Formula, System, Theory, Result
gaseous ScH(NHMe)2⁻, "doublet, anion of: hydridobis(methylamido)scandium", ωB97X-D3(BJ), distance from central Sc to ligand H 1.915 Å; distance from central Sc to ligand N 2.033 Å; smallest angle subtended at scandium by its hydrogen and nitrogen neighbours 108 deg; widest angle at scandium between Sc–H and Sc–N bonds 116 deg; N-Sc-N bond angle 108 deg
gas-phase ligand exchange Sc(MeCp)3 + AlH3 → ScH(MeCp)2 + AlH2(MeCp), -, ωB97X-D3(BJ), newly formed Sc–H bond distance in product 1 1.83 Å; Mayer bond order (MBO) of the newly formed Sc–H bond in the first product 0.97; net atomic charge of Sc in the first product by Hirshfeld partitioning 0.39 e; d(Al–C) of the new bond in the second product 2.22 Å; Al–C Mayer bond order in the second product (new bond) 1.86; net charge on Al in the second product from Hirshfeld population analysis 0.39 e